Calculated properties

Calculations on tetragonal AlIn2N3 (I-4m2) with DFT (r2SCAN) yield a Voigt–Reuss–Hill shear modulus of 73.03 GPa, an isotropic Young's modulus in the Voigt–Reuss–Hill (VRH) scheme of 190.3 GPa, an elastic stiffness coefficient c11 of 285.8 GPa, an elastic stiffness coefficient c12 of 62.92 GPa and an elastic stiffness coefficient c13 of 134.4 GPa.